{"compound": "BaCaF10Sc2", "space_group": "I4/mmm", "system": "T = 300 K", "method": "DFT (r2SCAN)", "median free path (heat carriers) [nm]": 13, "median speed (heat carriers) [km/s]": 2.6, "median lifetime (heat carriers) [ps]": 4.9}
{"compound": "M-type gadolinium orthotantalate", "system": "T = 600 K", "method": "DFT (r2SCAN)", "median free path (heat carriers) [nm]": 8.9, "median speed (heat carriers) [km/s]": 2.7, "median lifetime (heat carriers) [ps]": 3.2}
{"compound": "MgGaAlO4", "space_group": "P4122", "system": "at 600 K", "method": "DFT (r2SCAN)", "median free path (heat carriers) [nm]": 60, "median speed (heat carriers) [km/s]": 5.0, "median lifetime (heat carriers) [ps]": 11}
{"compound": "BaFPt", "space_group": "R-3m", "system": "T = 600 K", "method": "DFT (r2SCAN)", "median free path (heat carriers) [nm]": 17, "median speed (heat carriers) [km/s]": 1.8, "median lifetime (heat carriers) [ps]": 10}
{"compound": "double perovskite Ca2FeO6Sb", "system": "T = 300 K", "method": "r²SCAN+U", "median free path (heat carriers) [nm]": 37, "median speed (heat carriers) [km/s]": 3.8, "median lifetime (heat carriers) [ps]": 8.0}
{"compound": "CrLa2O2Se2", "space_group": "P-1", "system": "T = 600 K", "method": "DFT (r2SCAN)", "median free path (heat carriers) [nm]": 6.3, "median speed (heat carriers) [km/s]": 2.3, "median lifetime (heat carriers) [ps]": 2.8}
{"compound": "Ag3TaTe4", "space_group": "P-43m", "system": "T = 300 K", "method": "r²SCAN+rVV10", "median free path (heat carriers) [nm]": 92, "median speed (heat carriers) [km/s]": 1.1, "median lifetime (heat carriers) [ps]": 70}
{"compound": "Cu2Ga2Te3S", "space_group": "C2", "system": "at 600 K", "method": "r²SCAN+rVV10", "median free path (heat carriers) [nm]": 53, "median speed (heat carriers) [km/s]": 2.1, "median lifetime (heat carriers) [ps]": 24}
{"compound": "S2Se2Sn3", "space_group": "C2/m", "system": "T = 300 K", "method": "r²SCAN+rVV10", "median free path (heat carriers) [nm]": 17, "median speed (heat carriers) [km/s]": 1.6, "median lifetime (heat carriers) [ps]": 11}
{"compound": "dolomite-type B2O6SnSr", "system": "T = 600 K", "method": "DFT (r2SCAN)", "median free path (heat carriers) [nm]": 19, "median speed (heat carriers) [km/s]": 3.0, "median lifetime (heat carriers) [ps]": 4.8}
{"compound": "NiMn2O6", "space_group": "P-31m", "system": "at 600 K", "method": "r²SCAN+U", "median free path (heat carriers) [nm]": 14, "median speed (heat carriers) [km/s]": 3.8, "median lifetime (heat carriers) [ps]": 3.2}
{"compound": "CaCr2Se4", "space_group": "P2/m", "system": "T = 300 K", "method": "DFT (r2SCAN)", "median free path (heat carriers) [nm]": 24, "median speed (heat carriers) [km/s]": 2.2, "median lifetime (heat carriers) [ps]": 11}
{"compound": "Bi2MgPd2Zr", "space_group": "I-42d", "system": "T = 300 K", "method": "DFT (r2SCAN)", "median free path (heat carriers) [nm]": 77, "median speed (heat carriers) [km/s]": 1.9, "median lifetime (heat carriers) [ps]": 35}
{"compound": "Mn3TiO8", "space_group": "P63mc", "system": "at 600 K", "method": "r²SCAN+U", "median free path (heat carriers) [nm]": 45, "median speed (heat carriers) [km/s]": 4.0, "median lifetime (heat carriers) [ps]": 9.6}
{"compound": "akimotoite (MgSiO3)", "space_group": "R-3", "system": "at 300 K", "method": "DFT (r2SCAN)", "median free path (heat carriers) [nm]": 52, "median speed (heat carriers) [km/s]": 5.8, "median lifetime (heat carriers) [ps]": 7.4}
{"compound": "ordered W0.25Mo0.75Se2", "space_group": "P-6m2", "system": "T = 600 K", "method": "r²SCAN+rVV10", "median free path (heat carriers) [nm]": 62, "median speed (heat carriers) [km/s]": 2.7, "median lifetime (heat carriers) [ps]": 17}
{"compound": "FeAlO3", "space_group": "Pna21", "system": "at 600 K", "method": "r²SCAN+U", "median free path (heat carriers) [nm]": 16, "median speed (heat carriers) [km/s]": 4.1, "median lifetime (heat carriers) [ps]": 4.0}
{"compound": "GaInO7Zn4", "space_group": "P63/mmc", "system": "T = 600 K", "method": "DFT (r2SCAN)", "median free path (heat carriers) [nm]": 36, "median speed (heat carriers) [km/s]": 2.5, "median lifetime (heat carriers) [ps]": 13}
{"compound": "Hf(SeO3)2", "space_group": "P21/c", "system": "at 300 K", "method": "DFT (r2SCAN)", "median free path (heat carriers) [nm]": 4.0, "median speed (heat carriers) [km/s]": 1.8, "median lifetime (heat carriers) [ps]": 2.4}
{"compound": "barbosalite (Fe3H2O10P2)", "system": "T = 300 K", "method": "r²SCAN+U", "median free path (heat carriers) [nm]": 14, "median speed (heat carriers) [km/s]": 3.3, "median lifetime (heat carriers) [ps]": 4.1}
{"compound": "AgCd2GaO4", "space_group": "I-42m", "system": "T = 300 K", "method": "DFT (r2SCAN)", "median free path (heat carriers) [nm]": 3.0, "median speed (heat carriers) [km/s]": 1.5, "median lifetime (heat carriers) [ps]": 2.0}
{"compound": "K4MnMo4O15", "space_group": "P-3", "system": "T = 300 K", "method": "r²SCAN+U", "median free path (heat carriers) [nm]": 13, "median speed (heat carriers) [km/s]": 2.0, "median lifetime (heat carriers) [ps]": 4.5}
{"compound": "AgCrF6Mg", "space_group": "P-31c", "system": "T = 600 K", "method": "r²SCAN+U", "median free path (heat carriers) [nm]": 2.8, "median speed (heat carriers) [km/s]": 1.9, "median lifetime (heat carriers) [ps]": 1.6}
{"compound": "niobium(V) oxytriiodide", "space_group": "C2", "system": "T = 600 K", "method": "r²SCAN+rVV10", "median free path (heat carriers) [nm]": 3.8, "median speed (heat carriers) [km/s]": 3.2, "median lifetime (heat carriers) [ps]": 1.2}
{"compound": "ordered Hf0.875Ti0.125O2", "space_group": "P1", "system": "T = 300 K", "method": "DFT (r2SCAN)", "median free path (heat carriers) [nm]": 37, "median speed (heat carriers) [km/s]": 2.9, "median lifetime (heat carriers) [ps]": 10}
{"compound": "dicalcium plumbide", "space_group": "Pnma", "system": "T = 300 K", "method": "DFT (r2SCAN)", "median free path (heat carriers) [nm]": 25, "median speed (heat carriers) [km/s]": 1.7, "median lifetime (heat carriers) [ps]": 14}
{"compound": "F4InLi", "space_group": "Pbcn", "system": "T = 300 K", "method": "DFT (r2SCAN)", "median free path (heat carriers) [nm]": 16, "median speed (heat carriers) [km/s]": 2.3, "median lifetime (heat carriers) [ps]": 6.4}
{"compound": "Ca6N2Te3", "space_group": "R-3c", "system": "T = 600 K", "method": "r²SCAN+rVV10", "median free path (heat carriers) [nm]": 16, "median speed (heat carriers) [km/s]": 2.7, "median lifetime (heat carriers) [ps]": 5.2}
{"compound": "BaGe4N7Y", "space_group": "P63mc", "system": "T = 600 K", "method": "DFT (r2SCAN)", "median free path (heat carriers) [nm]": 30, "median speed (heat carriers) [km/s]": 3.4, "median lifetime (heat carriers) [ps]": 8.1}
{"compound": "CsRbCa2Bi2", "space_group": "P4mm", "system": "at 600 K", "method": "r²SCAN+rVV10", "median free path (heat carriers) [nm]": 7.6, "median speed (heat carriers) [km/s]": 1.5, "median lifetime (heat carriers) [ps]": 5.2}
{"compound": "Ba2Ca(BO3)2", "space_group": "R-3m", "system": "at 300 K", "method": "DFT (r2SCAN)", "median free path (heat carriers) [nm]": 1.3, "median speed (heat carriers) [km/s]": 2.1, "median lifetime (heat carriers) [ps]": 0.56}
{"compound": "Ba4MnO12Sn3", "space_group": "Im-3m", "system": "T = 600 K", "method": "r²SCAN+U", "median free path (heat carriers) [nm]": 14, "median speed (heat carriers) [km/s]": 3.2, "median lifetime (heat carriers) [ps]": 5.0}